gaseous ReI4, name: rhenium tetraiodide; binary-encounter-Bethe (BEB) theory on G0W0 levels//ωB97X-D3(BJ) (remark: not checked against measurements); electron-impact TICS at 8 eV: 0.0292 Å²; electron-impact TICS at 10 eV: 0.920 Å²; electron-impact TICS at 12 eV: 3.75 Å²; electron-impact TICS at 15 eV: 9.48 Å²; electron-impact TICS at 20 eV: 16.6 Å²; electron-impact TICS at 30 eV: 24.5 Å²
gaseous PdCp(allyl), name: (allyl)(cyclopentadienyl)palladium; binary-encounter-Bethe (BEB) theory on G0W0 levels//ωB97X-D3(BJ) (remark: not checked against measurements); electron-impact TICS at 8 eV: 0.192 Å²; electron-impact TICS at 10 eV: 1.26 Å²; electron-impact TICS at 12 eV: 2.89 Å²; electron-impact TICS at 15 eV: 6.16 Å²; electron-impact TICS at 20 eV: 12.0 Å²; electron-impact TICS at 30 eV: 20.2 Å²
gaseous Fe(CO)3(PH3), name: tricarbonyl(phosphine)iron; binary-encounter-Bethe (BEB) theory on G0W0 levels//ωB97X-D3(BJ) (remark: not checked against measurements; a ground state's spin is unsure); electron-impact TICS at 8 eV: 0.116 Å²; electron-impact TICS at 10 eV: 0.726 Å²; electron-impact TICS at 12 eV: 1.35 Å²; electron-impact TICS at 15 eV: 2.44 Å²; electron-impact TICS at 20 eV: 5.95 Å²; electron-impact TICS at 30 eV: 11.5 Å²
gaseous Co2(CO)8, name: dicobalt octacarbonyl; binary-encounter-Bethe (BEB) theory on Hartree-Fock orbitals with an ωB97M-V threshold (remark: not checked against measurements; its ionization threshold is unsure); electron-impact TICS at 8 eV: 0.115 Å²; electron-impact TICS at 10 eV: 0.750 Å²; electron-impact TICS at 12 eV: 1.35 Å²; electron-impact TICS at 15 eV: 2.31 Å²; electron-impact TICS at 20 eV: 4.99 Å²
gaseous IrCp(CO)(SMe2), name: carbonyl(cyclopentadienyl)(dimethyl sulfide)iridium; binary-encounter-Bethe (BEB) theory on G0W0 levels//ωB97X-D3(BJ) (remark: not checked against measurements); electron-impact TICS at 8 eV: 0.580 Å²; electron-impact TICS at 10 eV: 2.22 Å²; electron-impact TICS at 12 eV: 4.33 Å²; electron-impact TICS at 15 eV: 7.99 Å²; electron-impact TICS at 20 eV: 15.2 Å²; electron-impact TICS at 30 eV: 25.3 Å²